Computed values

formula, symmetry, system, theory, remark, result
BrCl₂Cs₃, No. 164, -, PET-OMat-S (machine-learned potential), -, ΔE_f -2.05 eV atom⁻¹
Mg2InGa, P4/mmm, "neutral In-on-Mg antisite, 32-atom cell", DFT-PBEsol, -, density of states within about 0.4 eV of the Fermi energy 0.370 states/eV per atom
(010)-oriented AuBiCaSe₃ surface, No. 11, 8.1 Å slab, DFT-PBEsol, -, electron affinity 3.88 eV
Hg₂S₃Zn, No. 5, "Cd on the Hg site, site fraction 1/8", DFT (r2SCAN), -, cell length a 6.476 Å; unit cell dimension b 4.414 Å; length of lattice vector c 9.449 Å; average distance from the impurity site to the 2 nearest atoms 2.439 Å; volumetric strain based on volume per atom -1.882 %
CdGaInO₄, No. 8, "neutral Cd vacancy, 28-atom cell, μ_i = μ_i(pure element)", DFT (LDA), doubtful: it includes the strain energy of another functional's geometry, E_form 5.12 eV
BiIn₂Sb, No. 122, -, DFT (r2SCAN), -, cell length a 6.660 Å; length of lattice vector c 13.30 Å; D_calc 6.309 g/cm^3; mean nearest-neighbour distance 2.866 Å; minimum interatomic distance 2.849 Å
B₆Co₄O₁₃, No. 217, "F on the O site (4-fold site), site fraction 1/26", DFT-PBEsol, not the ground state, total magnetic moment per cell 23 Bohr magnetons; largest local spin magnetic moment μ_spin 2.402 Bohr magnetons
beta-CsBiS2, P21/c, "neutral Cs vacancy, 32-atom cell, from the pure elements", hybrid DFT (HSE06), doubtful: it includes the strain energy of another functional's geometry, E_form 3.71 eV
C₂InMgTi₄, No. 187, -, BEEF-vdW, -, density of states within about 0.4 eV of the Fermi energy 0.622 states/eV per atom
Pt₄SSe₃Te₄, No. 6, "neutral Se vacancy (site 2 of 3), 24-atom supercell", r²SCAN+rVV10, -, density of states within about 0.4 eV of the Fermi energy 0.345 states/eV per atom
(101̄0)-oriented Ca₃STe₂ surface, No. 194, 11.0 Å slab, r²SCAN+SOC, "doubtful: the cells may differ in a second way, such as a distortion that only some of them made, so their differences needn't come from the stated change", E_surf 1.00 J/m^2
Ca₂Cl₂OS, No. 5, -, SevenNet-0 (machine-learned potential), doubtful: it includes the strain energy of another functional's geometry, mixing energy relative to CaOCl and CaSCl in the C2/m structure -24.96 meV per atom